{"formula": "TlBO2", "sg": "P4_1", "xc": "r2SCAN meta-GGA", "minimum B–O interatomic distance [Å]": 1.34, "minimum Tl–O interatomic distance [Å]": 2.44}
{"formula": "Sr2Pt2Ag", "sg": "C2/c", "xc": "r2SCAN meta-GGA", "d_NN(Pt–Pt) [Å]": 2.67, "minimum Pt–Ag interatomic distance [Å]": 2.76, "minimum Sr–Pt interatomic distance [Å]": 3.10}
{"formula": "Hf2Fe3Si", "sg": "P6_3/mmc", "xc": "r2SCAN meta-GGA", "d_NN(Fe–Fe) [Å]": 2.42, "minimum Fe–Si interatomic distance [Å]": 2.48, "minimum Hf–Fe interatomic distance [Å]": 2.89}
{"formula": "TaPd3Au2", "sg": "Cmmm", "xc": "r2SCAN meta-GGA", "minimum Ta–Pd interatomic distance [Å]": 2.74, "minimum Pd–Au interatomic distance [Å]": 2.77}
{"formula": "YGe", "sg": "Cmcm", "xc": "r2SCAN meta-GGA", "d_NN(Ge–Ge) [Å]": 2.62, "minimum Y–Ge interatomic distance [Å]": 2.98}
{"formula": "La2PdAuGe2", "sg": "P-6m2", "xc": "r2SCAN meta-GGA", "minimum Au–Ge interatomic distance [Å]": 2.54, "minimum Pd–Ge interatomic distance [Å]": 2.54, "minimum La–Pd interatomic distance [Å]": 3.26}
{"formula": "Ba2AuIn", "sg": "P4/mmm", "xc": "r2SCAN meta-GGA", "minimum Ba–Au interatomic distance [Å]": 3.58, "minimum Ba–In interatomic distance [Å]": 3.58}
{"formula": "C6H4Cl3N", "sg": "P2_1", "xc": "r2SCAN+rVV10", "minimum H–N interatomic distance [Å]": 1.01, "minimum C–H interatomic distance [Å]": 1.08, "minimum C–N interatomic distance [Å]": 1.37, "d_NN(C–C) [Å]": 1.38, "minimum C–Cl interatomic distance [Å]": 1.73}